Within DFT-r2SCAN, a substrate-free layer, 1.14 nm thick, parallel to the (110) plane of Cu (Fm-3m, No. 225) (9 atomic layers, with 5.5 O atoms/nm² adsorbed in an ordered layer on the top face, 300 K, current along [001]) (remark: not checked against measurements) is found to have a ballistic conductance per unit width at E − E_F = -0.2 eV of 9.10 G₀/nm, a ballistic conductance per unit width at E − E_F = -0.1 eV of 9.39 G₀/nm, a ballistic conductance per unit width at E − E_F = +0.1 eV of 10.1 G₀/nm and a ballistic conductance per unit width at E − E_F = +0.2 eV of 10.8 G₀/nm.